Q: What does hybrid DFT (HSE06) give for the (100) surface of Sn2SSe (Pmn21) (4.1 Å film)?
A: The computed smallest direct gap is 1.603 eV.